First-principles data

| Formula | Case | Theory | Remark | C_Q(⁶⁷Zn) [MHz] |
|---|---|---|---|---|
| low-density amorphous InGaZnO4 (4.75 g/cm³) | Zn atom (bonded to 4 O at 1.87 to 2.05 Å), quenched, defect-free, sample ID 5 | r2SCAN with semicore states | such values missed their lab check; a learned potential made the glass | 27.6 |